Computed values

crystal  system  functional  remark  result
parallel bilayer of H-WTe2 in AbA AbA stacking  sites lettered from the bottom, anions in capitals  optB86b-vdW  not checked against measurements; sensitive to the choice of valence shells  total energy referenced to the AbA BcB-stacked structure 87.77 meV per unit cell; distance from the top atomic plane of the lower layer to the bottom atomic plane of the upper layer 4.176 Å
bilayer of WSSe (Se-W-S from the bottom) on WSSe (S-W-Se from the bottom) with its upper layer shifted 5/12 of the cell's long diagonal from AbA AbA stacking  at -2% biaxial strain, sites lettered from the bottom, anions in capitals, AbA BcB is at 1/3  r2SCAN+rVV10  not checked against measurements  total energy referenced to the AbA BcB-stacked structure 6.57 meV per unit cell; distance from the top atomic plane of the lower layer to the bottom atomic plane of the upper layer 3.410 Å; electrostatic potential difference (vacuum above minus vacuum below) -18.4 mV